DFT results

## CHF3 adsorbed on TiN(111), with a full layer of O in the places of the next N, coverage 1.08 per nm², intact
r²SCAN+rVV10 results
remark: an idealized termination
d_min(F_ads···Ti_surf), nonbonded: 3.46 Å
largest change in C-F bond length on adsorption: 0.003 Å
largest change in C-H bond length on adsorption: 0.000 Å

## bixbyite In2O3 (Ia-3), interstitial H, charge +1, C1 symmetry, local vibrational mode: the 3rd highest of 4, a bend or wag of H across its bond to O
PBEsol at r²SCAN's lattice results
wave number within the harmonic approximation: 896 cm-1

## tetragonal Mg2Rh (No. 139)
RPBE + Boltzmann transport with electron-phonon scattering results
remark: the same calculation in r2SCAN missed its lab check
phonon-limited electrical resistivity along a at 295 K: 7.45 uOhm cm
phonon-limited electrical resistivity along c at 295 K: 5.39 uOhm cm
electron-phonon resistivity ρ_e-ph at 295 K (inverse of the orientationally averaged conductivity): 6.60 uOhm cm
electron mean free path at 295 K, ρλ/ρ_ph: 20.4 nm

## aqueous-phase reaction of OH⁻ with Ge(OH)3-GeH3 (Ge cluster model) that breaks the Ge-Ge bond, associative pathway, 3 additional explicit waters, etchant concentration 1 mol/L
ωB97M-V/SMD//B3LYP-D4 results
remark: this method missed its lab check; ωB97M-V's barriers for Ge and SiGe are far above those from measured etch rates
gas-phase electronic energy component of the Gibbs free energy of activation at 25 °C: -94.5 kJ mol⁻¹
ΔΔG‡_solv (continuum model, 25 °C): 108.5 kJ mol⁻¹
zero-point energy contribution to the Gibbs free energy of activation at 25 °C: 3.0 kJ mol⁻¹
thermal enthalpy contribution to the Gibbs free energy of activation at 25 °C: -5.1 kJ mol⁻¹
entropic component of the activation free energy (−TΔS, 25 °C): 65.5 kJ mol⁻¹

## CHCHCHCHCHC adsorbed on Al-terminated γ-TiAl(110)
rev-vdW-DF2 results
shortest C–Ti bond length between adsorbate and surface: 2.06 Å
shortest C–Al bond length between adsorbate and surface: 2.09 Å
maximum C-C bond length within the adsorbate: 1.56 Å

## cyclo[CCCHCHCHCH] adsorbed on Ru(10-15)
r²SCAN+rVV10//rev-vdW-DF2 results
remark: the same calculation in rev-vdW-DF2 missed its lab check
formation energy referenced to gas-phase CH4 and H2: 5.63 eV

## cubic perovskite SrNbO3 (Pm-3m), r2SCAN structure
HSE06 + Boltzmann transport with a constant relaxation time results
remark: the same calculation in r2SCAN missed its lab check on Hall coefficients for a constant mean free path
ordinary R_H at 295 K (low-field limit, negative if electron-like): -3.03 ×10⁻¹⁰ m³/C

## methylated a-SiO2 representing SiOCH, with surface densities of 2.8 nm⁻² for Si-CH3 and 1.4 nm⁻² for OH, reaction O-[C4H12NSi]* + Ta(NMe2)5 → O-Ta(NMe2)4* + [C4H12NSi]NMe2 (Ta(NMe2)5 = pentakis(dimethylamido)tantalum) at a full inhibitor layer of bis(dimethylamino)dimethylsilane (bound by SiMe2(NMe2)2 + H* → SiC4H12N* + C2H7N; 0.7 per nm²), lateral cell area: 1.45 nm²
r²SCAN+rVV10 results
remark: not checked against measurements; a higher saddle may lie on the way; from a constrained structure, not a true saddle; one patch of a glass that a learned potential made; the slab may have a lower form
transition-state energy referenced to the reactants at infinite separation: 2.32 eV
activation barrier from the adsorbed state: 3.06 eV

## gas-phase reaction Ga(NEt2)3 → Ga(NHEt)(NEt2)2 + C2H4
transition-state theory on r²SCAN-D4//PBE0-D3(BJ) results
remark: not checked against measurements
decadic logarithm of k∞ in s⁻¹ at a temperature of 200 °C: -15.3
decadic logarithm of k∞ in s⁻¹ at a temperature of 300 °C: -10.3
decadic logarithm of k∞ in s⁻¹ at a temperature of 400 °C: -6.7

## oxygen-deficient Al-doped rutile TiO2 (2 Ti-site Al and 1 O vacancy in 16 f.u.), lowest arrangement found, (110) film strained 50% of the way to the lattice of MoO2, space group Cm
r²SCAN+rVV10 results
remark: not checked against measurements; the rutile cell can't hold a distortion that may lower it; for one orientation of the dopants
mean Al–X distance (X = bonded atom): 1.897 Å
shortest bond distance involving aluminum: 1.834 Å
effective number of nearest neighbors around Al: 5.8
largest aluminum shift from the ideal position: 0.08 Å
mean Ti–X distance (X = bonded atom): 1.932 Å
shortest bond distance involving titanium: 1.737 Å

## β-Si3N4(0001) with NH2 and NH coverages of 6.0 and 6.0 nm⁻², gain peak (mostly the N-H stretch of hydrogen-bonded NH bonded to two Si; the higher in wavenumber of 2 such) in the infrared difference spectrum (after less before, reacting groups only, field normal to the surface, 20 cm-1 line width) of the step N-H* + Si(nPr)Cl3 → N-Si(nPr)Cl2* + HCl, lateral cell size 1.5 nm²
r²SCAN+rVV10 results
remark: not checked against measurements; the product may have lower forms
per-cell gain in infrared absorption intensity, given as that of one equally tall line: 19 km/mol

## CuAu-I GaAlAs2, interstitial chlorine, ordered phase of the alloy
HSE06 results
closest chlorine–aluminum distance, charge state +1: 2.20 Å
closest chlorine–aluminum distance, charge state -1: 2.30 Å

## the reaction Rh(CH2CHCH2)3* → Rh(CH2CHCH2)2(CH2CHCH)* + H* on Rh(111) precovered with 5.1 H per nm², 1.57 nm² cell
harmonic transition-state theory on optB88-vdW//rev-vdW-DF2 results
remark: the same calculation in rev-vdW-DF2 missed its lab check on clean surfaces' barriers; any barrier to entering the layer is left out; may be too fast, as any rise to the separated fragments isn't counted
log₁₀ of the reaction probability per gas-surface collision at 300 °C, without blocking by the layer: 0.0

## aluminum cluster containing 4 atoms, supported on tantalum(110), lowest-energy isomer identified, without surface reaction
PBEsol results
remark: the same calculation in r2SCAN+rVV10 missed its lab check
energy per atom to break the cluster up completely into isolated adatoms on the surface: 0.35 eV
energy to remove one atom from the cluster as an isolated adatom: 0.58 eV
excess energy per atom relative to the bulk metal: -0.43 eV
average binding energy per atom of the supported cluster, free-atom reference (positive = bound): 4.24 eV
energy cost of dividing into two surface-bound clusters with 2 and 2 atoms: 0.69 eV

## bare W(110), MoO2Cl2 adsorbed on a full inhibitor layer of butanal (bound by butanal → C4H7O* + ½ H2; 4.0 per nm²), 1.48 nm² cell
transition-state theory on r²SCAN+rVV10 results
remark: not checked against measurements; with estimated vibrations
Arrhenius parameter E_a of molecular desorption at 400 °C: 1.49 eV
log10(A_des / s⁻¹) for molecular desorption at 400 °C: 18.0
decadic logarithm of the molecular desorption rate constant in s⁻¹ at 250 °C: 3.6
decadic logarithm of the molecular desorption rate constant in s⁻¹ at 400 °C: 6.8
decadic logarithm of the molecular desorption rate constant in s⁻¹ at 550 °C: 8.8

## short-circuited W(110)/HfO2(001)/W(110) capacitor with a polar Pca2_1 film, 6-cation-layer film, bcc-W strained to the film lattice, abrupt monodomain model, polarization referenced to the cubic fluorite phase
RPBE on r²SCAN+rVV10 geometries results
remark: the same calculation in HSE06 missed its lab check; the film is so thin that its interfaces distort its middle
electron SBH at the interface on the tail side of the polarization vector: 1.75 eV
electron Schottky barrier height with polarization pointing toward the interface: 2.00 eV
p-type Schottky barrier with polarisation pointing away from the interface: 2.87 eV
hole barrier height for polarization directed toward the interface: 2.62 eV